DFT results

Formula, Space group, Case, Theory, Result
InGeSbTe4, I-4m2, -, SevenNet-0 (machine-learned potential), formation energy per atom -0.12 eV per atom
Si2GeO6, C222, -, DFT-PBE, first-shell Ge bond distance (max.) 1.744 Å
lutetium scandium sulfide Lu3Sc5S, P-62m, -, DFT-r2SCAN, crystal density 5.991 g/cm3; avg. NN distance r_NN 2.947 Å; unit-cell parameter a 8.354 Å; c lattice constant 3.585 Å; average nearest-neighbor distance at the 11-coordinate S site 3.051 Å
magnesium orthogermanate (Mg2GeO4), Fd-3m, biaxially strained by +2% in the (110) plane, AM05, m_e* 0.31 m₀
Sn7Si, P-43m, -, revTPSS, formation energy per atom 0.06 eV per atom
Zn6STe5, Cm, -, DFT-PBE, atomic volume 27.9 Å³ per atom
InB2N2P, Cm, -, DFT-PBE, formation energy per atom -0.23 eV per atom
cubic lead hafnium oxide, Pm-3m, "input space group Pmmm, No. 47", vdW-DF-cx, formation energy per atom -2.76 eV per atom